Computed values

rhombohedral YOF (R-3m), Fe on Y's site, with the pure elements as reservoirs | HSE06 (remark: a hybrid suits this metal reservoir poorly; not checked against measurements) | formation energy at the VBM for charge state -1 9.72 eV | formation energy at the VBM for charge state -2 15.64 eV
alpha-Al₂O₃, Zn–C defect pair (Zn_Al–C_O), in its lowest form at each charge | r2SCAN (remark: the supercell may bias an open shell's anisotropy; not checked against measurements) | lowest principal value of the defect elastic dipole, q = -1, Fermi energy at the valence-band maximum (expansion positive) 9.7 eV | median eigenvalue of Pij for q = -1 and EF = Ev (positive = lattice expansion) 15.4 eV | P_max(q = -1, EF = E_VBM), largest eigenvalue of the elastic dipole tensor (positive = expansion) 25.3 eV
zinc blende AlAs, Te–C defect pair (Te_As–C_As), charge 0, Cs symmetry, local vibrational mode: the 10th highest of 13 found about its light atoms, mostly of atoms other than the defect's C, in a phonon gap | r2SCAN (remark: its lab check passed, but had no case like this; further local modes may be missing) | ω_harm 272 1/cm | harmonic wavenumber ν̃ with the defect's carbon-12 atom replaced by carbon-13 272 1/cm
a single Al adatom on Ru(0001) under 1.5% of biaxial tension | transition-state theory on RPBE with r2SCAN+rVV10's prefactor (remark: not checked against measurements) | single-path hopping rate in the most favorable direction at 25 °C 2.2e+09 s⁻¹ | single-path hopping rate in the most favorable direction at 100 °C 9.9e+09 s⁻¹ | single-path hopping rate in the most favorable direction at 250 °C 5.5e+10 s⁻¹ | single-path hopping rate in the most favorable direction at 400 °C 1.4e+11 s⁻¹
nitrided SiO2 on Si0.75Ge0.25(110) strained to Si, Si atom (bonded to 2 Si at 2.32 to 2.34 Å and 1 Ge at 2.36 Å; 0.0 Å from the defect's centre; 0.7 Å into the Si0.75Ge0.25 from the interface) at a Si dangling bond (backed by two Si and one Ge) (charge 0; spin moment 1 μB; 0.7 Å into the Si0.75Ge0.25 from the interface) in a stack | HSE06 (remark: one small model of the interface) | ground-state Si partial charge from intrinsic atomic orbitals -0.07 e
C (Fd-3m), vacancy–Al defect pair (V_C–Al_C), charge -1, spin 1, about D3d symmetry, nucleus: C with 4 C at 1.51 to 1.55 Å, 1.51 Å from the atom with the most spin, mean of 12 alike | HSE06 | ¹³C isotropic hyperfine parameter a_iso -3.28 MHz | ¹³C anisotropic hyperfine parameter b (A∥ = a + 2b) 0.85 MHz | spin density integrated over the atom's Voronoi cell 0.006 electrons | integrated s spin density inside the atomic PAW sphere -0.001 electrons | PAW-sphere p spin population of the atom 0.003 electrons
monoclinic HfO2 (P21/c), W on Hf's site next to interstitial H, charge -1, spin 1, about C1 symmetry, nucleus: H with 1 W at 1.64 Å, part of the defect, 1.64 Å from the atom with the most spin | HSE06 | ¹H Fermi contact coupling -45.0 MHz | ¹H dipolar hyperfine coupling T (A∥ = a_iso + 2T) 11.1 MHz | spin density integrated over the atom's Voronoi cell 0.073 electrons | integrated s spin density inside the atomic PAW sphere -0.022 electrons | PAW-sphere p spin population of the atom 0.004 electrons
ordered Mg₀.₂₅Zn₀.₇₅Se (P-43m), Ti at the Mg position (Ti_Mg), an ordered alloy | DD-RSH-CAM | minimum Ti–Se interatomic distance in charge state +2 2.40 angstrom | Ti off-site displacement, q = +2 0.02 angstrom | minimum Ti–Se interatomic distance in charge state +1 2.48 angstrom | Ti off-site displacement, q = +1 0.01 angstrom | minimum Ti–Se interatomic distance in charge state 0 2.58 angstrom | Ti off-site displacement, q = 0 0.00 angstrom
ligand-exchange pathway from HfH₂Cl₂ + SiH₄ to HfH₃Cl + SiH₃Cl in the gas phase | transition-state theory with Eckart tunneling on CCSD(T)//ωB97X-D3(BJ) (remark: not checked against measurements; its basis overbinds saddles with such heavy atoms, so the barrier is probably too low) | decadic logarithm of the reaction rate constant in cm³ per molecule per second at 100 °C in the high-pressure limit -29.4 | decadic logarithm of the reaction rate constant in cm³ per molecule per second at 200 °C in the high-pressure limit -26.1 | decadic logarithm of the reaction rate constant in cm³ per molecule per second at 300 °C in the high-pressure limit -23.9 | decadic logarithm of the reaction rate constant in cm³ per molecule per second at 400 °C in the high-pressure limit -22.3
monoclinic Ga₂O₃, Zn–Ge defect pair (Zn_Ga–Ge_Ga), charge +1, spin 1/2, on the Ga site with 4 O at a mean 1.84 Å and the Ga site with 4 O at a mean 1.84 Å, about C1 symmetry, nucleus: O with 2 Ga at 1.91 to 2.03 Å and 1 Zn at 2.01 Å, with the most spin | HSE06 | PAW-sphere p spin population of the atom 0.596 electrons
La₂Si₂O₇ (amorphous), reaction Si-O + H2 → Si-H + H-O of one molecule with one Si-O bond, at one 1.64 Å bond picked for a low product, with the attacked Si bonded to 4 O, and the leaving O to 1 Si and 2 La at angles of 96° and 108° to the bond | rev-vdW-DF2 on r2SCAN+rVV10 geometries (remark: barely checked against measurements; a learned potential made the glass; other bonds change too; probably about 0.2 eV too low, to judge by coupled cluster on molecules; the search is unsure in glasses with a metal; the highest of 3 saddles; a higher saddle may lie on the way) | ETS (vs. free gas + empty glass) 1.47 eV
H-covered InN(0001)-2×2 with N adatoms, reaction Zn(C2H5)2(g) + H* → ZnC2H5* + C2H6(g) (exchange with a surface group; the molecule's C atom bonds to the surface group's H atom, and the rest of the molecule stays on the surface) at a surface N adatom, 1.30 nm² cell | rev-vdW-DF2//r2SCAN+rVV10 (remark: not checked against measurements; a barrierless path may exist; a higher saddle may lie on the way) | activation barrier from an intermediate 1.59 eV | relative energy of the transition state (zero = separated reactants) 0.26 eV | reverse barrier from an intermediate 1.93 eV
amorphous multicomponent oxide with In, Ga and Zn cations in a mole ratio of 2:3:1, Ga atom (bonded to 5 O; 3.26 Å from the defect) at an O vacancy with one H 5.5 Å away (charge +1; as H on metal; the missing O was bonded to 1 In and 2 Ga; the metals nearest to the vacant site are Ga at 1.8 Å, Ga at 2.1 Å, In at 2.3 Å, Ga at 2.8 Å and Ga at 3.3 Å) | HSE06 on r2SCAN geometries (remark: such values missed their lab check; a learned potential made the glass) | ⁷¹Ga quadrupolar coupling constant C_Q 17.3 MHz
4H-SiC (P63mc), Au on Si's site, 4H polytype, charge -2, spin 1/2, on the hexagonal site of Si, about Cs symmetry, nucleus: Si with 4 C at 1.82 to 1.90 Å, 3.1 Å from the atom with the most spin, mean of 4 alike | DD-PBE0 on HSE06 geometries | spin density integrated over the atom's Voronoi cell 0.003 electrons
zircon (ZrSiO₄), vacancy–F defect pair (V_O–F_O), charge 0, spin 1/2, about Cs symmetry | PBEsol on HSE06 geometries (remark: this charge is never the stable one) | integrated spin density summed over all F sites 0.05 electrons | integrated spin density summed over all O sites 0.24 electrons | integrated spin density summed over all Si sites 0.35 electrons | integrated spin density summed over all Zr sites 0.37 electrons
amorphous multicomponent oxide with In, Ga and Zn cations in a mole ratio of 1:4:1, O atom (bonded to 2 In and 2 Ga; to 1 In and 2 Ga without the defect; 3.45 Å from the defect) at an O vacancy (charge +2; the missing O was bonded to 1 In and 2 Ga; nearest metals Ga at 2.6 Å, In at 2.6 Å, Ga at 2.8 Å, Ga at 3.0 Å and Ga at 3.2 Å) | r2SCAN (remark: such values missed their lab check; a learned potential made the glass) | ¹⁷O quadrupolar coupling constant C_Q -2.43 MHz | quadrupole asymmetry parameter η 0.57
ZnSe (space group F-43m) doped with 6.9×10²⁰ cm⁻³ I occupying 3.12% of the Se sublattice, periodic array of neutral dopants, at the undoped r2SCAN lattice, no spin-orbit coupling | r2SCAN (remark: not checked against measurements; the sampled k-points may miss some valleys) | Fermi energy measured from the bottom of the conduction band in the dopant-free host with as many added electrons and a uniform neutralizing background 1.167 eV
interstitial H in amorphous In-W oxide (In:W = 5:1), mean over samples | r2SCAN + transition-state theory (remark: a learned potential made the glass; the activation energy is too high, to judge by measurements on In-Ga-Zn oxides) | activation energy for defect diffusion (charge +1, 100–400 °C) 1.26 eV
Si(OH)₃–OSi(OSiH₃)₃ + H₃O⁺(aq) (Si–O acid hydrolysis, SiO₂ cluster model), 3 further explicit waters, etchant at 1 mol/L, associative path | ωB97M-V/SMD//B3LYP-D4 (remark: this method missed its lab check; probably too high, as the hydronium must stay beside the bond) | Gibbs free energy of association of the separated reactants into the reactant complex at 25 °C 33.9 kJ/mol | first transition-state free energy with respect to infinitely separated reactants (silicon–oxygen bond formation and hydrogen transfer, 25 °C) 84.5 kJ/mol | ΔG(INT) vs. separated reactants (adduct, 25 °C) 83.1 kJ/mol | relative Gibbs energy of TS2 (Si-O cleavage and H transfer, 25 °C, separated reactants = 0) 86.2 kJ/mol | Gibbs free energy of the product complex relative to the separated reactants at 25 °C 58.4 kJ/mol
amorphous multicomponent oxide with In, Ga and Zn cations in a mole ratio of 5:1:6, O atom (bonded to 3 In and 1 Zn; 2.71 Å from the defect) at an O vacancy (charge 0; the missing O was bonded to 2 In and 2 Zn; nearest metals In at 1.6 Å, In at 1.9 Å, Zn at 2.3 Å, Zn at 2.7 Å and Zn at 2.9 Å) | r2SCAN (remark: not checked against measurements; a learned potential made the glass; with the core hole its sign may differ) | initial-state O 1s core-level binding energy shift relative to the O average in the defect-free film -0.32 eV | initial-state O 1s core-level shift (CLS) from the same atom's binding energy in the pristine structure 0.13 eV
decomposition of SiH₃CH₃* to SiH₂CH₃* + H* over silicon-terminated TaSi₂(10-12) with preadsorbed iodine (6.5 atoms/nm²), 1.53 nm² cell | harmonic transition-state theory on optB88-vdW//rev-vdW-DF2 (remark: the same calculation in rev-vdW-DF2 missed its lab check on clean surfaces' barriers; the surface itself rearranges; an adsorbed state may be short-lived; the barrier may be far too high, as the path may not begin at the reactant's lowest pose; the layer rearranges into a higher form than its reference, and a lower one may exist; the search may have missed a lower arrangement of the layer; the barrier may be far too high, as the top wasn't joined to the reactant; getting through the layer probably has a higher barrier; no saddle, as the path falls straight to the products) | log10 of the forward rate constant in s⁻¹ at 200 °C -5.6 | log10 of the forward rate constant in s⁻¹ at 300 °C -3.0 | log10 of the forward rate constant in s⁻¹ at 400 °C -1.1
AlH2Br adsorbed on Al-terminated D023-ZrAl3(110) | rev-vdW-DF2 | d_min(Al_ads-Al_surf) 2.64 angstrom | minimum adsorbate–surface Al–Zr distance 2.84 angstrom | minimum adsorbate–surface H–Al distance 1.76 angstrom | intramolecular Al–Br bond length of the adsorbed species 2.32 angstrom | intramolecular Al–H bond length of the adsorbed species 1.79 angstrom
bare monoclinic-phase ZrO₂ (-111) substrate, surface Zr atom (bonded to 6 O, and to F of the adsorbate; 1.1 Å below the adsorbate-free surface's top heavy atom) beside intact adsorbed CHF3, coverage 0.75 per nm² | HSE06 ΔSCF on r2SCAN+rVV10 geometries (remark: its lab check passed, but had no case like this; its calibration, in a metal, may not carry over; less sure for a transition metal in a compound) | Zr 3d5/2 binding energy (referenced to the vacuum level of the adsorbate-free surface, calibrated to one measured line) 186.99 eV
ligand-exchange pathway from SiH₂I₂ + SiCl(CH₃)₃ to SiH₂ClI + SiI(CH₃)₃ in the gas phase | transition-state theory with Eckart tunneling on CCSD(T)//ωB97X-D3(BJ) (remark: not checked against measurements; its basis overbinds saddles with such heavy atoms, so the barrier is probably too low) | decadic logarithm of the reaction rate constant in cm³ per molecule per second at 100 °C in the high-pressure limit -39.4 | decadic logarithm of the reaction rate constant in cm³ per molecule per second at 200 °C in the high-pressure limit -34.3 | decadic logarithm of the reaction rate constant in cm³ per molecule per second at 300 °C in the high-pressure limit -30.9 | decadic logarithm of the reaction rate constant in cm³ per molecule per second at 400 °C in the high-pressure limit -28.5